Simulation summary

compound, symmetry, theory, excess enthalpy over a mechanical mixture of Fm3̄m NaBr and Fm3̄m LiBr [meV/atom]
tetragonal NaLiBr₂, "P4/mmm, No. 123", PET-OMAD-S (machine-learned potential), 31.65